Q: What does r2SCAN give for Ta2CAs in P63/mmc (remark: metallic, and in good metals electrons carry most of the heat)?
A: The bulk over shear modulus is 1.68, the longitudinal sound speed is 5.63 km/s, the transverse sound speed is 3.25 km/s, the mean sound speed is 3.60 km/s, the Debye temperature is 443 K and the minimum lattice thermal conductivity is 1.2 W/(m K).

Task: estimate the r2SCAN result for Ca4Au3Sn in Pmm2 (remark: metallic, and in good metals electrons carry most of the heat).
Answer: bulk over shear modulus 2.35, longitudinal sound speed 3.34 km/s, transverse sound speed 1.74 km/s, mean sound speed 1.95 km/s, Debye temperature 195 K and minimum lattice thermal conductivity 0.43 W/(m K)

Task: estimate the r2SCAN result for MgZn2-type ErTc2 (remark: metallic, and in good metals electrons carry most of the heat).
Answer: bulk over shear modulus 14.7, longitudinal sound speed 4.22 km/s, transverse sound speed 1.05 km/s, mean sound speed 1.20 km/s, Debye temperature 137 K and minimum lattice thermal conductivity 0.51 W/(m K)

Q: What does r2SCAN give for Ti2PtP2 in P63/mmc (remark: metallic, and in good metals electrons carry most of the heat)?
A: The bulk over shear modulus is 4.31, the longitudinal sound speed is 5.31 km/s, the transverse sound speed is 2.23 km/s, the mean sound speed is 2.53 km/s, the Debye temperature is 300 K and the minimum lattice thermal conductivity is 0.87 W/(m K).

Q: What does r2SCAN give for Rb2(NH3)2C2 in C2/m?
A: The bulk over shear modulus is 2.47, the longitudinal sound speed is 3.36 km/s, the transverse sound speed is 1.72 km/s, the mean sound speed is 1.93 km/s, the Debye temperature is 248 K and the minimum lattice thermal conductivity is 0.70 W/(m K).

Q: What does r²SCAN+rVV10 give for KGaSb4 in Pnma?
A: The bulk over shear modulus is 1.41, the longitudinal sound speed is 3.17 km/s, the transverse sound speed is 1.91 km/s, the mean sound speed is 2.12 km/s, the Debye temperature is 197 K and the minimum lattice thermal conductivity is 0.38 W/(m K).

Task: estimate the r2SCAN result for Ca2ScHfAs4 in P2/m (remark: metallic, and in good metals electrons carry most of the heat).
Answer: bulk over shear modulus 1.79, longitudinal sound speed 4.83 km/s, transverse sound speed 2.73 km/s, mean sound speed 3.04 km/s, Debye temperature 318 K and minimum lattice thermal conductivity 0.71 W/(m K)

Q: What does r²SCAN+U give for ilmenite-type MnVO3 in P-1?
A: The bulk over shear modulus is 2.46, the longitudinal sound speed is 7.30 km/s, the transverse sound speed is 3.75 km/s, the mean sound speed is 4.20 km/s, the Debye temperature is 569 K and the minimum lattice thermal conductivity is 1.7 W/(m K).